DFT (r2SCAN) run on SrCaPdGa (Amm2) finished: resistivity at 300 K = 24.2 μΩ cm
DFT (PBEsol) run on VMo3 (Immm) finished: resistivity at 300 K = 4.7 μΩ cm
DFT (r2SCAN) run on Nb2VRh (#123) finished: resistivity at 300 K = 45.0 μΩ cm
DFT (PBEsol) run on TaCoAl5 (P4/mmm) finished: resistivity at 300 K = 24.0 μΩ cm
DFT (r2SCAN) run on Ru2IrNi2Al5 (#99), -1.5% uniaxial strain parallel to [100] finished: resistivity at 300 K = 11.0 μΩ cm
DFT (r2SCAN) run on Sc2SbS (#187) finished: resistivity at 300 K = 32.8 μΩ cm
DFT (r2SCAN) run on Zr3MoN4 (#25) finished: resistivity at 300 K = 58.4 μΩ cm
DFT (r2SCAN) run on NbIn (#11) finished: resistivity at 300 K = 24.7 μΩ cm
DFT (PBEsol) run on LaRu2Sb2 (#139) finished: resistivity at 300 K = 37.0 μΩ cm
DFT (PBEsol) run on Au2SiSb (#160) finished: resistivity at 300 K = 29.4 μΩ cm
DFT (PBEsol) run on ZrPt2Ag (I4/mmm) finished: resistivity at 300 K = 8.9 μΩ cm
DFT (r2SCAN) run on Cd4LaY (F-43m) finished: resistivity at 300 K = 50.8 μΩ cm
DFT (r2SCAN) run on Ta4WMoAg2 (Amm2) finished: resistivity at 300 K = 51.1 μΩ cm
DFT (r2SCAN) run on ZrPt5As (#123) finished: resistivity at 300 K = 55.3 μΩ cm
DFT (PBEsol) run on VW2NbSi8 (P4/mmm) finished: resistivity at 300 K = 16.7 μΩ cm
DFT (PBEsol) run on PdCuZn4 (C2/m) finished: resistivity at 300 K = 6.7 μΩ cm
DFT (PBEsol) run on Y3AuZn2 (P4/mmm) finished: resistivity at 300 K = 60.9 μΩ cm
DFT (PBEsol) run on MgY2B6 (#191) finished: resistivity at 300 K = 36.1 μΩ cm
DFT (r2SCAN) run on Ti3WCN (#44) finished: resistivity at 300 K = 39.0 μΩ cm
DFT (r2SCAN) run on Hf2RuRh (#225), in the Ti2RuRh lattice finished: resistivity at 300 K = 13.5 μΩ cm
DFT (r2SCAN) run on TiMo (#74) finished: resistivity at 300 K = 30.1 μΩ cm
DFT (r2SCAN) run on La2Sc2Sn2N (#139), in the La2Sc2Ge2N lattice finished: resistivity at 300 K = 101.9 μΩ cm
DFT (PBEsol) run on MgZnGa (#216) finished: resistivity at 300 K = 7.1 μΩ cm
DFT (r2SCAN) run on Zr4N3 (#65) finished: resistivity at 300 K = 29.8 μΩ cm
DFT (PBEsol) run on ZrTiGe2Si2 (C2) finished: resistivity at 300 K = 14.1 μΩ cm
DFT (r2SCAN) run on Mg2ZrPt3 (#123), in the Mg2TaPt3 lattice finished: resistivity at 300 K = 9.6 μΩ cm
DFT (PBEsol) run on Y2Hf2GeSi (#99), in the Y2Ti2GeSi lattice finished: resistivity at 300 K = 54.4 μΩ cm
DFT (PBEsol) run on YLaSi2 (#38), in the CaLaSi2 lattice finished: resistivity at 300 K = 45.3 μΩ cm
DFT (PBEsol) run on Sc3HfAl2C2 (P3m1) (remark: doubtful) finished: resistivity at 300 K = 117.4 μΩ cm
DFT (PBEsol) run on MgYRhCu (F-43m) finished: resistivity at 300 K = 28.0 μΩ cm
DFT (PBEsol) run on MgAgZn2 (#139) finished: resistivity at 300 K = 6.8 μΩ cm
DFT (PBEsol) run on YNi2Zn3 (#191) finished: resistivity at 300 K = 12.1 μΩ cm